According to r2SCAN+rVV10, the etch step (*Si)2(*SiH)SiCl + HF(g) → (*Si)2SiClF + *SiH2 (HF breaking the Si-Si dimer bond) on Si(100)-(2×1), with one H on each dimer atom (1.18 nm² cell) has an outward dipole moment of the cell at the TS relative to the unreacted surface of 0.00 e Å, a Hirshfeld atomic charge q(F) of the reacting atom at the TS of -0.11 e, a Hirshfeld atomic charge q(H) of the reacting atom at the TS of 0.07 e and a change in the slab's outward dipole per simulation cell from the unreacted surface to the products before desorption of 0.00 e Å. At the r2SCAN+rVV10 level, the etch step (*CH2)(*O)2SiF + HCl(g) → (*CH2)(*O)SiClF + *OH (HCl breaking the Si-O back bond; CH2 in place of one of the site's O neighbours) on α-cristobalite SiO2 cut along the (101) plane and hydroxylated to 4.9 Q³ Si–OH groups per nm² (1.63 nm² cell) shows a change in the slab's outward dipole per simulation cell from the unreacted surface to the products before desorption of 0.03 e Å.